Simulation summary

O diffusion along the coincidence interface of Ru(0001) with β-Si3N4(0001), matched at 25:3 surface cells, rotated by 30°, Si3N4 strained by 2.6% and 2.6% by PBEsol (remark: the same calculation in r2SCAN missed its lab check; an idealized interface) => Em(O_i) along [2-1-10] 1.62 eV, Em(O_i) along [01-10] 1.62 eV